When monoclinic calcium bismuth sulfide CaBiS3 (#12) is calculated with PET-OMAD-S (machine-learned potential), the atomic volume is 26.2 Å³ per atom.
We ran r2SCAN on trigonal ordered In0.5Al0.5P (#156) (-1.5% axial strain in the [0001] direction) and found that its atomic volume is 22.8 Å³ per atom.